1. Bi3Se4, Te_Se defect (6-fold site) in a sheet, 1 in 16: r2SCAN (remark: doubtful) N(E) within ~0.4 eV of EF 0.335 states/eV per atom
2. trigonal CoPtNi in P3m1, trigonal, V_Ni (q = 0) defect, 27-atom cell: PBEsol N(E) within ~0.4 eV of EF 1.207 states/eV per atom, near-EF spin polarization -64.70 %, net μ_spin per cell 23.9 μ_B, maximum site-projected spin moment 1.902 μ_B
3. tetragonal CuTi2S4 in I4_1/amd, tetragonal: PBE (remark: doubtful) N(E) within ~0.4 eV of EF 0.459 states/eV per atom
4. L12 Au3Li: r2SCAN (remark: doubtful) N(E) within ~0.4 eV of EF 0.243 states/eV per atom